Relaxed structures from a DFT study of Zn on Ga's site at the Sb core of the 30° Shockley partial in GaSb (F-43m)

They can include metastable forms and reference structures, such as a clean host or a free molecule. Learned potentials proposed many of the starting structures, and made any amorphous part.

The defect in the dipole's cell (Ga287Sb288Zn), relaxed in r2SCAN:
576
Lattice="23.1983 -21.2788 1.0439 21.9976 21.2788 -0.9209 0 0 17.3492" pbc="T T T"
Sb 13.516 10.178 -0.391
Ga 16.04 11.051 -0.252
Ga 31.075 11.07 -0.312
Sb 18.598 6.63 -0.203
Sb 26.127 6.623 -0.166
Ga 21.107 7.506 -0.167
Ga 28.623 7.504 -0.222
Sb 21.082 10.164 -0.18
Sb 28.592 10.156 -0.228
Ga 23.588 11.044 -0.174
Sb 16.069 13.717 -0.221
Ga 26.091 14.587 -0.166
Ga 18.648 3.971 -0.133
Ga 26.198 3.97 -0.107
Sb 23.591 13.702 -0.135
Ga 18.592 14.595 -0.148
Sb 26.12 17.243 -0.083
Sb 18.659 17.255 -0.056
Ga 21.181 18.154 -0.03
Sb 13.988 -0.486 0.108
Ga 16.427 0.424 0.068
Ga 23.825 0.429 0.05
Ga 14.046 -3.121 0.318
Ga 29.066 -3.096 0.264
Sb 31.693 -7.502 0.433
Sb 34.228 -3.878 0.433
Ga 11.611 -6.813 0.504
Ga 34.211 -6.564 0.534
Sb 11.633 -4.204 0.508
Sb 9.081 -7.579 0.641
Ga 6.608 -3.13 0.773
Ga 36.773 -3.038 0.928
Sb 6.635 -0.455 0.948
Ga 4.207 0.481 1.056
Sb 44.598 -0.458 1.183
Ga 42.122 0.446 1.25
Sb 4.569 3.122 1.307
Sb 36.937 -0.393 1.411
Ga 7.13 3.984 1.368
Sb 7.183 6.648 1.479
Ga 37.318 4.056 1.624
Sb 37.357 6.695 1.662
Ga 9.72 7.501 1.687
Ga 12.256 11.096 1.75
Sb 12.354 3.028 1.81
Sb 34.833 3.219 1.828
Ga 32.362 7.566 1.8
Sb 32.342 10.204 1.828
Ga 14.856 3.962 1.932
Sb 14.806 6.627 1.855
Sb 29.887 6.635 1.937
Ga 17.322 7.51 1.95
Sb 17.308 10.172 1.93
Ga 27.339 11.037 1.949
Sb 10.364 -0.675 2.006
Ga 29.947 3.979 2.005
Sb 22.37 6.623 2.011
Ga 24.871 7.502 2.003
Sb 24.84 10.157 1.991
Ga 19.823 11.05 1.985
Sb 19.839 13.71 2.025
Sb 27.332 13.688 1.983
Ga 22.349 14.595 2.044
Sb 32.522 -0.436 2.131
Sb 19.934 3.088 2.059
Sb 27.462 3.088 2.065
Ga 22.435 3.967 2.074
Sb 22.401 17.253 2.135
Ga 24.908 18.151 2.112
Sb 25.131 -0.454 2.209
Ga 12.751 0.414 2.24
Ga 20.095 0.438 2.244
Ga 27.623 0.434 2.167
Ga 22.769 -17.266 2.348
Sb 17.612 -0.451 2.286
Sb 20.265 -18.167 2.384
Sb 22.838 -14.61 2.432
Ga 25.35 -13.726 2.442
Ga 22.832 -6.641 2.441
Sb 22.771 -3.986 2.369
Ga 17.752 -3.104 2.398
Ga 25.273 -3.107 2.374
Ga 17.852 -13.707 2.497
Sb 17.856 -11.058 2.523
Sb 25.373 -11.067 2.474
Ga 20.354 -10.176 2.475
Ga 27.889 -10.188 2.52
Sb 20.331 -7.523 2.457
Sb 27.88 -7.528 2.493
Ga 15.319 -6.664 2.541
Sb 15.275 -4.016 2.484
Sb 30.354 -3.979 2.477
Ga 32.863 -3.054 2.53
Ga 30.395 -6.639 2.575
Ga 10.342 -3.259 2.616
Sb 32.942 -11.096 2.684
Ga 12.851 -10.217 2.664
Sb 12.836 -7.577 2.694
Sb 35.477 -7.502 2.738
Ga 34.811 0.706 2.664
Ga 7.827 -6.712 2.827
Sb 7.844 -4.071 2.887
Ga 38.009 -6.655 2.98
Ga 8.114 0.445 2.997
Sb 38.065 -3.993 3.071
Ga 40.613 -3.127 3.165
Sb 3.043 -0.459 3.227
Ga 0.573 0.456 3.292
Sb 40.89 -0.472 3.404
Ga 38.422 0.394 3.51
Sb 8.434 3.065 3.528
Sb 38.54 3.086 3.737
Ga 11.007 3.874 3.906
Sb 10.995 6.569 3.887
Ga 36.113 7.561 3.85
Sb 13.516 10.176 3.947
Ga 33.627 4.171 3.988
Sb 33.591 6.778 3.982
Ga 13.514 7.495 3.997
Ga 31.094 11.057 4.022
Sb 18.593 6.626 4.136
Ga 28.634 7.517 4.111
Sb 28.598 10.168 4.108
Ga 16.037 11.057 4.086
Sb 16.058 13.726 4.121
Sb 16.145 3.084 4.151
Sb 31.209 3.091 4.158
Ga 18.658 3.967 4.21
Ga 26.201 3.969 4.228
Sb 26.139 6.625 4.168
Ga 21.104 7.505 4.172
Sb 21.084 10.164 4.156
Ga 23.591 11.048 4.163
Sb 23.603 13.707 4.2
Ga 18.582 14.595 4.197
Ga 26.108 14.595 4.17
Sb 26.159 17.255 4.249
Ga 31.278 0.41 4.31
Sb 23.71 3.086 4.253
Sb 18.639 17.255 4.296
Ga 21.158 18.151 4.316
Sb 21.398 -0.451 4.396
Sb 28.808 -0.455 4.391
Ga 16.29 0.437 4.424
Ga 23.881 0.434 4.373
Sb 24 -18.16 4.513
Ga 26.524 -17.261 4.525
Ga 21.511 -3.104 4.53
Sb 13.789 -0.48 4.536
Ga 19.023 -17.272 4.57
Sb 19.087 -14.615 4.647
Sb 26.599 -14.604 4.616
Ga 21.587 -13.724 4.609
Sb 21.603 -11.066 4.641
Ga 24.11 -10.184 4.639
Sb 24.092 -7.527 4.619
Ga 26.602 -6.651 4.646
Ga 19.08 -6.645 4.629
Sb 19.021 -3.993 4.562
Sb 26.545 -3.995 4.566
Ga 14.014 -3.127 4.645
Ga 29.051 -3.1 4.608
Ga 29.125 -13.727 4.68
Sb 29.159 -11.061 4.703
Ga 16.609 -10.184 4.704
Sb 16.587 -7.537 4.693
Sb 14.121 -11.085 4.798
Ga 31.685 -10.178 4.825
Sb 31.699 -7.5 4.769
Sb 34.247 -3.88 4.767
Ga 11.551 -6.649 4.85
Ga 34.22 -6.566 4.868
Sb 11.524 -3.981 4.864
Sb 9.074 -7.574 4.979
Ga 6.673 -3.143 5.103
Ga 36.816 -3.081 5.245
Sb 6.916 -0.476 5.215
Ga 34.898 0.7 5.178
Ga 4.419 0.452 5.341
Sb 44.508 -0.459 5.559
Ga 42.031 0.449 5.64
Sb 4.598 3.111 5.632
Sb 37.183 -0.463 5.695
Ga 7.145 3.978 5.692
Sb 7.194 6.644 5.804
Ga 37.345 4.061 5.919
Sb 37.366 6.698 5.996
Ga 9.729 7.495 6.018
Sb 34.875 3.198 6.078
Ga 12.256 11.096 6.087
Sb 12.319 3.023 6.181
Sb 14.796 6.614 6.2
Ga 32.355 7.576 6.185
Sb 32.341 10.212 6.187
Ga 14.846 3.945 6.287
Ga 29.938 3.985 6.305
Sb 22.374 6.624 6.346
Sb 29.881 6.64 6.276
Ga 17.316 7.502 6.289
Ga 24.875 7.502 6.335
Sb 17.306 10.166 6.264
Sb 24.84 10.156 6.327
Ga 19.823 11.044 6.321
Ga 27.339 11.033 6.289
Sb 27.328 13.684 6.328
Sb 32.747 -0.379 6.412
Sb 19.945 3.09 6.398
Sb 27.455 3.089 6.405
Ga 22.444 3.969 6.411
Sb 19.844 13.704 6.357
Ga 22.354 14.594 6.375
Ga 24.921 18.157 6.435
Ga 20.124 0.439 6.536
Sb 22.413 17.253 6.46
Sb 17.645 -0.455 6.556
Sb 25.1 -0.457 6.577
Ga 27.577 0.434 6.55
Sb 20.249 -18.165 6.728
Ga 22.757 -17.264 6.692
Sb 22.769 -3.989 6.714
Ga 17.758 -3.109 6.719
Ga 25.27 -3.109 6.715
Sb 22.831 -14.608 6.773
Ga 17.859 -13.707 6.83
Ga 25.343 -13.717 6.783
Sb 25.373 -11.059 6.812
Ga 20.357 -10.176 6.816
Sb 20.331 -7.524 6.802
Sb 27.889 -7.516 6.83
Ga 22.831 -6.644 6.783
Sb 15.277 -4.013 6.802
Sb 30.377 -3.956 6.808
Ga 12.575 0.416 6.753
Sb 17.86 -11.059 6.864
Ga 27.891 -10.179 6.86
Ga 15.325 -6.665 6.863
Ga 30.408 -6.621 6.908
Ga 32.892 -3.015 6.851
Sb 32.944 -11.101 7.018
Ga 12.852 -10.221 6.966
Sb 12.841 -7.582 6.962
Sb 35.472 -7.502 7.079
Ga 10.312 -3.258 7.144
Ga 7.822 -6.722 7.172
Ga 38.001 -6.652 7.331
Sb 7.821 -4.083 7.263
Sb 38.045 -3.987 7.439
Ga 40.587 -3.116 7.516
Sb 3.11 -0.451 7.485
Ga 7.943 0.478 7.504
Ga 0.634 0.457 7.567
Sb 10.296 -0.666 7.754
Sb 40.765 -0.452 7.801
Ga 38.278 0.483 7.948
Sb 8.399 3.091 7.888
Sb 38.511 3.143 8.088
Sb 10.985 6.578 8.232
Ga 36.111 7.567 8.185
Ga 10.988 3.889 8.277
Ga 33.643 4.01 8.3
Sb 33.627 6.666 8.307
Ga 13.509 7.498 8.34
Sb 13.516 10.178 8.283
Sb 28.593 10.157 8.447
Ga 16.041 11.051 8.423
Ga 31.076 11.069 8.363
Sb 16.166 3.084 8.493
Sb 31.176 3.121 8.484
Ga 18.668 3.979 8.546
Sb 18.602 6.635 8.474
Sb 26.128 6.624 8.509
Ga 21.111 7.509 8.508
Ga 28.624 7.505 8.452
Sb 21.085 10.166 8.495
Ga 23.591 11.046 8.501
Sb 16.069 13.717 8.453
Sb 23.594 13.704 8.539
Ga 18.592 14.594 8.527
Ga 26.094 14.59 8.509
Ga 31.406 0.477 8.556
Sb 23.706 3.084 8.595
Ga 26.199 3.971 8.568
Sb 26.124 17.246 8.591
Sb 18.659 17.254 8.618
Ga 21.181 18.153 8.645
Sb 21.343 -0.451 8.745
Sb 28.913 -0.445 8.69
Ga 16.464 0.445 8.731
Ga 23.83 0.43 8.725
Sb 24.014 -18.16 8.84
Sb 14.019 -0.48 8.814
Ga 19.018 -17.268 8.917
Ga 26.537 -17.264 8.852
Sb 26.605 -14.607 8.943
Sb 19.005 -3.989 8.902
Sb 26.556 -3.986 8.902
Ga 21.498 -3.104 8.868
Ga 29.067 -3.095 8.939
Sb 19.083 -14.61 8.989
Ga 21.585 -13.723 8.951
Ga 29.133 -13.737 9.012
Sb 21.607 -11.065 8.981
Sb 29.161 -11.068 9.038
Ga 16.597 -10.187 9.041
Ga 24.113 -10.181 8.979
Sb 16.57 -7.536 9.032
Sb 24.1 -7.524 8.957
Ga 19.064 -6.643 8.967
Ga 26.611 -6.643 8.983
Ga 14.043 -3.143 8.981
Sb 14.098 -11.063 9.138
Sb 31.693 -7.501 9.106
Sb 34.227 -3.877 9.107
Ga 31.684 -10.179 9.158
Ga 11.614 -6.821 9.181
Ga 34.211 -6.564 9.208
Sb 11.63 -4.209 9.191
Sb 9.082 -7.578 9.317
Ga 6.614 -3.128 9.451
Ga 36.773 -3.038 9.603
Sb 6.66 -0.45 9.618
Ga 4.223 0.48 9.726
Sb 44.598 -0.458 9.859
Ga 42.122 0.446 9.925
Sb 4.574 3.122 9.981
Sb 36.935 -0.393 10.086
Ga 7.134 3.986 10.056
Sb 7.185 6.65 10.153
Ga 37.318 4.057 10.299
Sb 37.357 6.695 10.337
Ga 9.721 7.506 10.362
Ga 12.257 11.098 10.424
Sb 12.357 3.036 10.51
Sb 34.833 3.219 10.503
Sb 14.808 6.631 10.534
Ga 32.362 7.567 10.475
Sb 32.343 10.206 10.503
Ga 14.862 3.967 10.624
Sb 29.887 6.636 10.611
Ga 17.324 7.513 10.628
Sb 17.309 10.174 10.605
Ga 27.341 11.039 10.624
Sb 10.385 -0.669 10.682
Sb 19.938 3.09 10.741
Sb 27.462 3.088 10.74
Ga 29.948 3.98 10.68
Sb 22.371 6.625 10.687
Ga 24.873 7.504 10.678
Sb 24.842 10.159 10.666
Ga 19.824 11.051 10.66
Sb 19.84 13.711 10.7
Sb 27.334 13.691 10.659
Ga 22.35 14.596 10.718
Sb 32.521 -0.436 10.806
Ga 27.623 0.434 10.843
Ga 22.438 3.969 10.751
Sb 22.404 17.254 10.808
Ga 24.911 18.152 10.786
Sb 25.131 -0.454 10.886
Ga 12.77 0.425 10.948
Ga 20.097 0.439 10.912
Ga 22.769 -17.266 11.023
Sb 22.771 -3.986 11.046
Ga 25.273 -3.107 11.049
Sb 17.614 -0.448 10.961
Sb 20.265 -18.167 11.059
Sb 22.838 -14.61 11.108
Ga 25.35 -13.726 11.118
Sb 25.373 -11.067 11.15
Sb 20.331 -7.522 11.133
Ga 22.833 -6.641 11.116
Ga 17.752 -3.102 11.069
Ga 17.852 -13.707 11.172
Sb 17.856 -11.058 11.199
Ga 20.355 -10.176 11.151
Ga 27.889 -10.188 11.195
Sb 27.88 -7.528 11.168
Ga 15.318 -6.66 11.21
Ga 30.395 -6.639 11.249
Sb 15.273 -4.011 11.159
Sb 30.354 -3.979 11.152
Ga 32.863 -3.054 11.205
Ga 12.851 -10.213 11.34
Ga 10.347 -3.255 11.305
Ga 34.81 0.706 11.339
Sb 32.942 -11.093 11.354
Sb 12.836 -7.572 11.376
Sb 35.477 -7.5 11.411
Ga 7.829 -6.709 11.504
Sb 7.848 -4.067 11.565
Ga 38.01 -6.655 11.654
Sb 38.066 -3.992 11.745
Ga 8.128 0.456 11.679
Ga 40.613 -3.127 11.839
Sb 3.054 -0.458 11.898
Ga 0.581 0.455 11.963
Sb 40.889 -0.472 12.078
Ga 38.422 0.394 12.184
Sb 8.451 3.075 12.207
Sb 38.54 3.086 12.411
Ga 36.113 7.562 12.525
Ga 11.026 3.897 12.62
Sb 10.994 6.584 12.555
Sb 13.517 10.182 12.621
Ga 33.627 4.172 12.663
Sb 33.591 6.779 12.657
Ga 13.514 7.503 12.676
Ga 31.095 11.061 12.697
Sb 16.141 3.083 12.838
Sb 31.209 3.092 12.833
Sb 18.594 6.628 12.813
Sb 26.139 6.626 12.844
Ga 21.104 7.506 12.847
Ga 28.634 7.519 12.786
Sb 21.085 10.165 12.831
Sb 28.599 10.17 12.783
Ga 23.591 11.049 12.838
Ga 16.038 11.061 12.762
Sb 16.06 13.728 12.795
Ga 26.108 14.596 12.845
Sb 23.71 3.087 12.93
Ga 18.651 3.968 12.887
Ga 26.201 3.969 12.904
Sb 23.604 13.708 12.874
Ga 18.583 14.597 12.871
Sb 26.161 17.256 12.923
Ga 23.876 0.434 13.047
Ga 31.278 0.41 12.985
Sb 18.64 17.256 12.97
Ga 21.159 18.152 12.99
Sb 28.807 -0.455 13.066
Sb 21.39 -0.449 13.072
Ga 16.268 0.427 13.088
Sb 24.002 -18.16 13.186
Ga 19.023 -17.272 13.245
Ga 26.526 -17.262 13.201
Sb 19.015 -3.989 13.238
Sb 26.544 -3.995 13.242
Ga 21.506 -3.103 13.204
Sb 13.778 -0.453 13.243
Sb 19.087 -14.614 13.322
Sb 26.601 -14.605 13.29
Ga 21.587 -13.724 13.284
Sb 21.603 -11.066 13.317
Ga 24.11 -10.183 13.314
Sb 24.091 -7.526 13.295
Ga 26.602 -6.651 13.321
Ga 19.076 -6.641 13.303
Ga 14.016 -3.087 13.309
Ga 29.051 -3.1 13.283
Ga 29.128 -13.728 13.358
Sb 29.16 -11.062 13.378
Ga 16.607 -10.178 13.378
Sb 16.583 -7.53 13.367
Sb 31.699 -7.5 13.443
Sb 34.247 -3.88 13.442
Sb 14.121 -11.083 13.474
Ga 31.686 -10.178 13.499
Ga 11.55 -6.627 13.529
Ga 34.22 -6.566 13.542
Sb 11.528 -3.958 13.559
Sb 9.077 -7.569 13.655
Ga 6.674 -3.14 13.782
Ga 36.816 -3.081 13.919
Sb 6.923 -0.475 13.895
Ga 34.898 0.701 13.853
Ga 4.426 0.452 14.014
Sb 44.512 -0.458 14.23
Ga 42.033 0.449 14.312
Sb 4.601 3.111 14.306
Sb 37.183 -0.463 14.369
Ga 7.149 3.971 14.373
Sb 7.198 6.639 14.479
Ga 37.345 4.062 14.594
Sb 37.367 6.699 14.67
Ga 9.73 7.499 14.693
Sb 12.305 2.987 14.838
Sb 34.875 3.199 14.752
Ga 12.256 11.098 14.762
Sb 14.798 6.618 14.873
Ga 32.354 7.577 14.859
Sb 17.307 10.169 14.939
Sb 32.341 10.213 14.862
Ga 14.798 3.948 14.953
Ga 29.938 3.985 14.98
Sb 22.372 6.623 15.021
Sb 29.88 6.64 14.95
Ga 17.313 7.506 14.964
Ga 24.873 7.501 15.01
Sb 24.839 10.155 15.002
Ga 19.823 11.046 14.996
Ga 27.337 11.032 14.963
Sb 19.845 13.706 15.032
Sb 27.325 13.682 15.003
Sb 32.747 -0.379 15.087
Sb 19.94 3.089 15.073
Sb 27.455 3.088 15.08
Ga 22.439 3.967 15.087
Ga 22.354 14.595 15.05
Sb 22.414 17.254 15.135
Ga 24.921 18.158 15.109
Sb 17.628 -0.45 15.233
Ga 20.108 0.437 15.212
Ga 27.574 0.434 15.225
Sb 25.095 -0.457 15.251
Sb 20.25 -18.165 15.402
Ga 22.758 -17.265 15.366
Sb 22.832 -14.608 15.447
Sb 22.766 -3.988 15.388
Ga 17.746 -3.102 15.394
Ga 25.267 -3.109 15.39
Zn 12.558 0.423 15.425
Ga 17.859 -13.704 15.504
Ga 25.344 -13.718 15.457
Sb 17.858 -11.055 15.539
Sb 25.374 -11.059 15.486
Ga 20.355 -10.174 15.491
Ga 27.892 -10.179 15.535
Sb 20.328 -7.521 15.476
Sb 27.89 -7.517 15.504
Ga 15.32 -6.651 15.536
Ga 22.829 -6.642 15.457
Sb 15.265 -4.002 15.475
Sb 30.377 -3.957 15.482
Ga 32.892 -3.015 15.526
Ga 12.851 -10.216 15.64
Sb 12.839 -7.577 15.636
Ga 30.409 -6.623 15.583
Sb 32.944 -11.098 15.693
Sb 35.472 -7.5 15.754
Ga 7.818 -6.721 15.847
Ga 10.295 -3.212 15.838
Sb 7.82 -4.086 15.939
Ga 38.001 -6.651 16.006
Sb 38.045 -3.986 16.114
Ga 40.588 -3.115 16.19
Sb 3.11 -0.45 16.157
Ga 7.95 0.447 16.198
Ga 0.634 0.456 16.24
Sb 10.315 -0.631 16.442
Sb 40.767 -0.452 16.474
Ga 38.28 0.483 16.622
Sb 8.396 3.074 16.563
Sb 38.512 3.143 16.762
Ga 10.989 3.893 16.908
Sb 10.982 6.581 16.906
Ga 36.111 7.568 16.859
Ga 33.643 4.01 16.974
Sb 33.627 6.666 16.981
Ga 13.506 7.498 17.009
Ga 31.406 0.477 17.23
Sb 16.149 3.071 17.151
Sb 31.176 3.12 17.159
Sb 23.705 3.083 17.269
Sb 21.336 -0.45 17.42
Sb 28.913 -0.446 17.363
Sb 24.014 -18.16 17.514
Ga 26.536 -17.265 17.524
Ga 21.493 -3.103 17.542
Ga 19.019 -17.267 17.591
Sb 26.606 -14.607 17.617
Ga 21.585 -13.723 17.624
Sb 24.099 -7.523 17.63
Ga 19.061 -6.64 17.642
Sb 18.999 -3.986 17.574
Sb 26.556 -3.986 17.576
Sb 19.083 -14.61 17.663
Ga 29.135 -13.738 17.684
Sb 21.607 -11.065 17.654
Sb 29.162 -11.069 17.712
Ga 16.596 -10.182 17.715
Ga 24.113 -10.181 17.653
Sb 16.566 -7.531 17.705
Ga 26.61 -6.643 17.656
Sb 14.097 -11.062 17.81
Ga 31.685 -10.181 17.834
